Computed values

Calculations on cubic Rh3Ti (space group Pm-3m, cubic) (-1.5% [111] uniaxial strain) with BEEF-vdW (remark: without LO-TO splitting) yield a highest Γ-point phonon frequency of 226 cm⁻¹.
Calculations on V2Te (space group I4/mmm) with AM05 (remark: without LO-TO splitting) yield a highest Γ-point phonon frequency of 260 cm⁻¹.
Calculations on orthorhombic AsCdGeP (space group I212121, orthorhombic) with DFT (PBEsol) (remark: without LO-TO splitting) yield a highest Γ-point phonon frequency of 352 cm⁻¹.
With DFT (PBEsol), we obtain for tetragonal HfSc2Zn (space group P4/mmm, tetragonal) (remark: without LO-TO splitting) a highest Γ-point phonon frequency of 198 cm⁻¹.
With DFT (PBEsol), we obtain for trigonal Al3As3GaSb (space group P3m1, trigonal) (remark: without LO-TO splitting) a highest Γ-point phonon frequency of 370 cm⁻¹.
Calculations on In2Ga2PAs3 (space group P3m1) (+2.4% uniaxial strain along [0001]) with PET-OMAD-S (machine-learned potential) (remark: without LO-TO splitting) yield a highest Γ-point phonon frequency of 303 cm⁻¹.
Calculations on tetragonal HfMoTa2 (space group P4/mmm, tetragonal) with PET-MAD-S 1.6 (machine-learned potential) (remark: without LO-TO splitting) yield a highest Γ-point phonon frequency of 189 cm⁻¹.
Calculations on cubic CoCrTa2 (space group Fm-3m, cubic) (keeping the Ta2CrRu lattice) with GAM (remark: without LO-TO splitting) yield a highest Γ-point phonon frequency of 257 cm⁻¹.
Calculations on rhombohedral Hg3MgS2Te2 (space group R3m, rhombohedral) ((0001) in-plane biaxial strain of +2%) with DFT (PBEsol) (remark: without LO-TO splitting) yield a highest Γ-point phonon frequency of 268 cm⁻¹.
Calculations on tetragonal Ca2LaNiSr (space group P4/mmm, tetragonal) ((100) in-plane biaxial strain of -0.75%) with HSE06 hybrid DFT (remark: without LO-TO splitting) yield a highest Γ-point phonon frequency of 187 cm⁻¹.
Calculations on monoclinic Ag2GeHgSe3Te (space group Cm, monoclinic) (at 2 GPa) with DFT (PBEsol) (remark: without LO-TO splitting) yield a highest Γ-point phonon frequency of 276 cm⁻¹.
With DFT (PBEsol), we obtain for Ta2ZrSi2C5 (space group P3m1) (on the lattice of Ta2TiSi2C5) (remark: without LO-TO splitting) a highest Γ-point phonon frequency of 809 cm⁻¹.
Calculations on tetragonal GaLiMgZn2 (space group I-4m2, tetragonal) with HISS (remark: without LO-TO splitting) yield a highest Γ-point phonon frequency of 270 cm⁻¹.
Calculations on trigonal Mo2Se2Te4W (space group P3m1, trigonal) with rVV10 (remark: without LO-TO splitting) yield a highest Γ-point phonon frequency of 277 cm⁻¹.
Calculations on rhombohedral CaH2Pd (space group R-3m, rhombohedral) with DFT (PBEsol) (remark: without LO-TO splitting) yield a highest Γ-point phonon frequency of 1861 cm⁻¹.
With DFT (PBEsol), we obtain for monoclinic Ag2CdS4Sn (space group Pm, monoclinic) (+3% [100] uniaxial strain) (remark: without LO-TO splitting) a highest Γ-point phonon frequency of 337 cm⁻¹.
With HSE06+D3, we obtain for Zn2Al2S2Se3 (space group P-3m1) (remark: without LO-TO splitting) a highest Γ-point phonon frequency of 577 cm⁻¹.
With PET-OMAD-S (machine-learned potential), we obtain for orthorhombic CHf3N3Zr (space group Pmmm, orthorhombic) (remark: without LO-TO splitting) a highest Γ-point phonon frequency of 614 cm⁻¹.
With PET-OMAD-S (machine-learned potential), we obtain for tetragonal Ag2SbTi (space group P4/mmm, tetragonal) (remark: without LO-TO splitting) a highest Γ-point phonon frequency of 238 cm⁻¹.
Calculations on orthorhombic MgSe3TeZn3 (space group Amm2, orthorhombic) ((001) in-plane biaxial strain of -1.5%) with DFT (PBEsol) (remark: without LO-TO splitting) yield a highest Γ-point phonon frequency of 293 cm⁻¹.
Calculations on tetragonal CoIrSi2Sr (space group I-4m2, tetragonal) with HSE06 hybrid DFT (remark: without LO-TO splitting) yield a highest Γ-point phonon frequency of 422 cm⁻¹.
Calculations on rhombohedral ordered Mg0.8Cd0.2Te (space group R3m, rhombohedral) with DFT (PBEsol) (remark: without LO-TO splitting) yield a highest Γ-point phonon frequency of 277 cm⁻¹.
With r2SCAN meta-GGA, we obtain for tetragonal ordered NiGa0.5Al0.5 (space group P4/mmm, tetragonal) (remark: without LO-TO splitting) a highest Γ-point phonon frequency of 338 cm⁻¹.
Calculations on K2RbYI6 (space group R3) with PET-MAD-S 1.6 (machine-learned potential) (remark: without LO-TO splitting) yield a highest Γ-point phonon frequency of 149 cm⁻¹.
With r2SCAN meta-GGA, we obtain for ω-Ti (+2.4% uniaxial deformation along [1-100], cell otherwise fixed) (remark: without LO-TO splitting) a highest Γ-point phonon frequency of 231 cm⁻¹.
With r2SCAN meta-GGA, we obtain for BaAuGa3 (space group I4mm) (remark: without LO-TO splitting) a highest Γ-point phonon frequency of 176 cm⁻¹.
Calculations on Sr3LaFe4C4 (space group I4mm) with r2SCAN meta-GGA (remark: without LO-TO splitting) yield a highest Γ-point phonon frequency of 628 cm⁻¹.
With HSE06 hybrid DFT, we obtain for tetragonal ordered CdS0.6Te0.4 (space group I-4m2, tetragonal) (-2.25% [001] uniaxial strain) (remark: without LO-TO splitting) a highest Γ-point phonon frequency of 264 cm⁻¹.
Calculations on monoclinic KNa2OPS3 (space group Cm, monoclinic) ((001) in-plane biaxial strain of +4.5%) with DFT (PBEsol) (remark: without LO-TO splitting) yield a highest Γ-point phonon frequency of 998 cm⁻¹.
With r2SCAN+rVV10, we obtain for PbZnSSe (space group P63mc) (at 1 GPa) (remark: without LO-TO splitting) a highest Γ-point phonon frequency of 267 cm⁻¹.
Calculations on cubic AuCa2Pd (space group Fm-3m, cubic) ((110) in-plane biaxial strain of +0.5%) with r2SCAN meta-GGA (remark: without LO-TO splitting) yield a highest Γ-point phonon frequency of 213 cm⁻¹.
Calculations on Sn2S3Se (space group P-1) (+1.6% biaxial strain in the (100) plane, other dimensions held) with r2SCAN+D3(BJ) (remark: without LO-TO splitting) yield a highest Γ-point phonon frequency of 320 cm⁻¹.